formula  symmetry  system  method  remark  result  experiment
AgAu3O2  R-3m  +1.5% biaxial strain in the (0001) plane, other dimensions held  PBEsol  -  nearest-neighbor distance averaged over all atoms 2.074 Å; minimum distance from Ag to its nearest neighbors 2.317 Å; maximum first-shell bond length around silver 2.317 Å  -
hexagonal Ca2H3AsO6  P-62m  -  r2SCAN  -  cell volume per atom 11 Å3/atom  -
Nd2NiAs2  P63/mmc  -  PBE  -  cell volume per atom 23 Å3/atom  -
rutile tin dioxide  P42/mnm  +0.75% uniaxial strain along [001]  rigid-ion Morse (force field)  without LO-TO splitting  highest optical phonon frequency at Γ 856 1/cm  unstrained SnO2 (rutile, P42/mnm): highest zone-centre phonon 782 cm⁻¹ (single crystal, B2g)